Computed values

Crystal, Space group, Case, Functional, Remark, Result, measured
fluorite-type FeSi2, -, (001)-plane biaxial strain: +1.2%, r2SCAN, -, mass density 4.850 g cm⁻³; mean NN distance 2.319 Å; minimum distance from Si to its nearest neighbors 2.319 Å; d_max from Si to its first coordination shell 2.319 Å; εzz (z normal to the (001) plane) -1.812 %, "unstrained FeSi2 (Cmce): density = 4.94 g/cm³ (298 K, X-ray density)"
Ag3Tl3Te5Se, "Cm, monoclinic", -, HSE06, -, atomic volume 27.2 Å3/atom, -
BaAgBiSeS2, "Pm, monoclinic", -, HISS, -, theoretical band gap 2.19 eV, -
TiNbSe4, "P2/m, monoclinic", (001)-plane biaxial strain: +2%, GFN1-xTB (tight binding), doubtful: it relaxed to a cell whose proportions differ from the given one's by over 8%, theoretical band gap 0.00 eV, -
Sn2SSe3, "C2, monoclinic", -, r2SCAN, -, mass density 4.425 g cm⁻³; mean NN distance 2.483 Å; cell parameter a 11.88 Å; b-axis lattice constant 6.108 Å; unit-cell parameter c 6.019 Å; conventional unit-cell parameter β 119.5 °, -
La4Cu2LiZnSi4, "Imm2, orthorhombic", -, HSE06, -, theoretical band gap 0.00 eV, -
WV3S6Te2, "P3m1, trigonal", -, MS0, doubtful: it includes the strain energy of another functional's geometry, formation energy -0.70 eV per atom, -
MoO3-II, P21/m, +3% biaxial strain in the (001) plane, r2SCAN+rVV10, without LO-TO splitting, top zone-centre optical mode 1039 1/cm, "unstrained MoO3 (Pnma): highest zone-centre phonon = 1000 cm⁻¹ (298 K, b_u Mo-O1 stretch, infrared spectroscopy)"
NaMnSb, P4/nmm, -, r2SCAN+rVV10, -, net spin moment 0.00 Bohr magnetons per atom, -
GeS2, "Fdd2, orthorhombic", -, mBJ, -, theoretical band gap 3.48 eV, "GeS2 (amorphous): optical gap = 3.07 eV (298 K, Tauc gap)"
Mg2NbPd3, "P4/mmm, tetragonal", -, PBEsol, -, "elastic stiffness c33 168.3 GPa; elastic stiffness c44 85.57 GPa; direction-averaged Drude plasma frequency 5.279 eV; ωp (basal plane) 5.229 eV; unscreened plasma frequency along c 5.377 eV; product of resistivity and electron mean free path, averaged over directions 11.61 10⁻¹⁶ Ω m²", -
TiMoGeC3, P3m1, "+1.6% biaxial strain in the (0001) plane, other dimensions held", PBEsol, -, lowest zone-center optical phonon frequency (negative if imaginary) 61.45 1/cm, -
TaRhPt2, P4/mmm, -, LDA, -, mean density of states in a window of roughly ±0.2 eV centred on EF 0.278 states/eV per atom; mean magnitude of the group velocity on the Fermi surface 3.472 10⁵ m/s, -
RbMgCsF4, "I4mm, tetragonal", -, LDA, -, average electron effective mass 0.46 m_e, -
CsSrIrH6, "F-43m, cubic", -, DD-r2SCANH, -, theoretical band gap 5.54 eV, -
Ba4BiCl5, Immm, -, PBEsol, -, lowest zone-center optical phonon frequency (negative if imaginary) 39.19 1/cm, -